{"compound": "rhombohedral CrCoF6", "space_group": "R-3", "method": "PET-OMat-S (machine-learned potential)", "remark": "not the ground state", "c44 [GPa]": 49.82, "Voigt-Reuss-Hill Poisson ratio ν_VRH": 0.147, "longitudinal sound speed in the polycrystalline material [km/s]": 4.692, "polycrystalline shear wave velocity [km/s]": 3.017, "elastic Debye temperature θD [K]": 423.5}